First-principles data

Ag1 Ru1 Sc2 [P4/mmm, #123] by r2SCAN -> optical dielectric constant (real part, 633 nm) -1.3, ε_2 at 633 nm 14